Calculations on α-C₂SiTi₃ with GGA-PBEsol yield an energy of formation of -0.9 eV/atom.
With LAK, we obtain for AlGa₂NSb₂ (space group Imm2, orthorhombic) (remark: doubtful: it includes the strain energy of another functional's geometry) an energy of formation of -0.2 eV/atom.
Calculations on InN₂Sc (space group P4̄m2, tetragonal) with rSCAN yield an energy of formation of -1.0 eV/atom.
Calculations on GePbS₂ (space group Amm2, orthorhombic) with r2SCAN+rVV10 yield an energy of formation of -0.5 eV/atom.
Calculations on C₄Hf₃V (space group Pm3̄m, cubic) with MS-PBEl yield an energy of formation of -0.7 eV/atom.
With mBEEF, we obtain for scandium oxyorthosilicate (space group I4₁/amd, tetragonal) an energy of formation of -3.6 eV/atom.
Calculations on AgPPt₅ (space group P4/mmm, tetragonal) with GGA-PBEsol yield an energy of formation of -0.2 eV/atom.
Calculations on AuPt₂Zn (space group I4̄m2, tetragonal) with GGA-PBEsol yield an energy of formation of -0.2 eV/atom.
With GGA-PBEsol, we obtain for Hf3As4 (space group I-43d) an energy of formation of -0.8 eV/atom.
Calculations on Ni₂RuW (space group I4/mmm, tetragonal) with GGA-PBEsol yield an energy of formation of 0.0 eV/atom.
Calculations on Sn₅Sr (space group P6/mmm, hexagonal) with mBEEF yield an energy of formation of -0.2 eV/atom.
Calculations on BaZrS3 (space group C2/m) with HSE yield an energy of formation of -2.0 eV/atom.
With optB88-vdW, we obtain for Cu₅MoNbTi (space group P4/mmm, tetragonal) (remark: doubtful: it includes the strain energy of another functional's geometry) an energy of formation of 0.1 eV/atom.
Calculations on W3MoC4 (space group Amm2) with PET-MAD-S 1.6 (machine-learned potential) yield an energy of formation of -0.2 eV/atom.
With LDA, we obtain for SnW2Se6 (space group C2/m) an energy of formation of -0.4 eV/atom.
Calculations on Mo₂N₄TaW (space group Pmm2, orthorhombic) with PET-MAD-S 1.6 (machine-learned potential) yield an energy of formation of -0.6 eV/atom.
Calculations on GeMgO₃SZn₂ (space group Pmm2, orthorhombic) with MACE-MPA-0 (machine-learned potential) yield an energy of formation of -1.4 eV/atom.
With HSE, we obtain for Mg2InN (space group P63/mmc) (remark: doubtful: it includes the strain energy of another functional's geometry) an energy of formation of -0.5 eV/atom.
Calculations on Pt₃Zn (space group I4/mmm, tetragonal) with HSE yield an energy of formation of -0.4 eV/atom.
Calculations on Ga₂SSe₂ (space group Cm, monoclinic) with vdW-DF3-opt1 yield an energy of formation of -0.6 eV/atom.
With optB88-vdW, we obtain for InNTi₂ (space group P6₃/mmc, hexagonal) (remark: doubtful: it includes the strain energy of another functional's geometry) an energy of formation of -1.2 eV/atom.
With GGA-PBEsol, we obtain for ScZnIn (space group F-43m) an energy of formation of -0.4 eV/atom.
With GGA-PBEsol, we obtain for GeRuTi (space group P6₃/mmc, hexagonal) an energy of formation of -0.6 eV/atom.
Calculations on NiPRh (space group F4̄3m, cubic) with WC yield an energy of formation of -0.7 eV/atom.
Calculations on Au₂MgY (space group Fm3̄m, cubic) with r²SCAN yield an energy of formation of -0.8 eV/atom.
Calculations on LaLiSTe (space group P3m1, trigonal) with mBEEF yield an energy of formation of -1.9 eV/atom.
Calculations on AlLiPtTi (space group F4̄3m, cubic) with LDA yield an energy of formation of -0.9 eV/atom.
Calculations on Ge₂Ni₂PtRh (space group P4mm, tetragonal) with GGA-PBEsol yield an energy of formation of -0.5 eV/atom.
With mBEEF, we obtain for Ca2SbPtN2 (space group Pmmm) an energy of formation of -0.5 eV/atom.
With GGA-PBEsol, we obtain for AlIn₃S₆ (space group R3, rhombohedral) an energy of formation of -0.7 eV/atom.
With r²SCAN, we obtain for Sc4InGaC2 (space group P-6m2) an energy of formation of -0.7 eV/atom.
Calculations on Ag₃Ge₂LiO₆ (space group P2₁, monoclinic) with PBEsol+D3(BJ) (remark: doubtful: it includes the strain energy of another functional's geometry) yield an energy of formation of -1.1 eV/atom.